| Crystal | Symmetry | System | Functional | Remark | Result |
|---|---|---|---|---|---|
| hexagonal VCsI₃ | P6₃/mmc | - | r²SCAN+D3(BJ) | not the ground state | calculated widest gap near the Fermi level 1.595 eV; calculated gap between filled and empty levels 1.595 eV |
| triclinic In₂Fe₃Si₃ | P1̄ | - | r2SCAN meta-GGA | doubtful: the gap is so narrow that the bands may be inverted | hole mass (harmonic mean over directions) 0.604 m_e |
| NiAgO₂ | - | (001) surface slab, ~7 Å thick, indexed on the ordered crystal's axes, outermost Ag replaced by Cu | r2SCAN meta-GGA | - | net moment 0.3 μB per atom |
| rhombohedral Al₄NiPtRh₂ | R3̄m | neutral nickel on the platinum site (NiPt), 32-atom simulation cell | r2SCAN meta-GGA | - | mean outward shift of the defect site's first shell of neighbours -0.031 Å; largest shift of a host atom 0.066 Å |
| monoclinic Al₄InBP₆ | Cm | - | LAK | doubtful: it includes the strain energy of another functional's geometry | energy of formation -0.5 eV per atom |
| monoclinic RuTl₂Cl₂Br₄(001) surface | C2/m | 17.5 Å thick layer | DFT (PBEsol) | - | net moment 0.2 μB per atom |
| tetragonal RbClF | I4/mmm | - | r2SCAN meta-GGA | - | mean electron mass 1.77 electron masses |
| monoclinic FeSb₂F₈ | C2/m | - | BEEF-vdW | - | net moment 0.4 μB per atom |
| AsTe₂ | - | (0001) surface slab, roughly 11 angstroms thick | PBEsol+D3(BJ) | - | density of states within about 0.2 eV of the Fermi level 1.131 states/eV per atom |
| tetragonal Al₂PtRhLa | P4/nmm | - | vdW-DF3-opt1 | doubtful: it includes the strain energy of another functional's geometry | energy of formation -1.1 eV per atom |
| orthorhombic BiInAg(100) surface | Immm | 8.3 Å thick layer | HSE06 hybrid DFT | doubtful: it includes the strain energy of another functional's geometry | surface energy 0.5 J/m² |
| Ru5CoAl6 | P4/mmm | - | r2SCAN meta-GGA | - | density of states within about 0.4 eV of the Fermi level 0.675 states/eV per atom |
| monoclinic ordered Ba₁.₅Sr₁.₅SnTe₄ | Pm | - | DFT (PBEsol) | - | energy of mixing from Ba3SnTe4 and Sr3SnTe4 in the Pmm2 structure 14.52 meV/atom |
| MnCr2GeSe6 | R3 | neutral Xe interstitial, 30-atom cell | HSE06 hybrid DFT | - | net spin moment of the cell 29.72 μB; largest spin moment on one atom 4.392 μB |
| monoclinic WTa₃C₄ | C2/m | - | DFT-LDA | - | calculated band gap 0.0 eV |
| orthorhombic Cu₃Au₁₃ | Amm2 | neutral vacant gold site (VAu) (site 5 of 7), 32-atom simulation cell | r²SCAN+SOC | - | density of states within about 0.4 eV of the Fermi level 0.280 states/eV per atom |
| trigonal ordered In₁.₅Al₁.₅NAs₂ | P3m1 | neutral vacant indium site (VIn) (next to 3 N), relative to the pure elements, supercell of 36 atoms | r2SCAN meta-GGA | - | defect formation energy 4.3 eV |
| trigonal PdTe₂ | P3̄m1 | iron-on-palladium substitution (FePd), substituted fraction x = 1/9 | r2SCAN meta-GGA | - | substitution energy 1.1 eV |
| tetragonal Zn₂Co₂Cr | I4/mmm | neutral interstitial hydrogen (Hᵢ), 25-atom simulation cell | DFT (PBEsol) | - | density of states within about 0.4 eV of the Fermi level 0.701 states/eV per atom |
| MgCoF5 | C2/c | Sb substituting for Mg, 1 in 8 | DFT (PBEsol) | not the ground state | net spin moment of the cell 31 μB; largest spin moment on one atom 3.021 μB |
| tetragonal Al₃PtRu₂(101) surface | P4/mmm | 8.6 Å thick layer | HSE06 hybrid DFT | - | work function 3.9 eV |
| CuTaVO6 | P1 | - | r2SCAN meta-GGA | not the ground state; doubtful: it includes the strain energy of another functional's geometry | energy of formation -2.3 eV per atom |
| orthorhombic FeAc₂N₃ | Immm | oxygen-on-nitrogen substitution (ON) (next to 2 Fe), substituted fraction x = 1/18 | MS-B86bl | - | calculated widest gap near the Fermi level 0.384 eV; calculated gap between filled and empty levels 0.000 eV |
| trigonal ZnHg₅Te₆ | P3m1 | neutral vacant tellurium site (VTe) (site 6 of 6), relative to the pure elements, supercell of 48 atoms | DFT-LDA | doubtful: it includes the strain energy of another functional's geometry | defect formation energy 2.0 eV |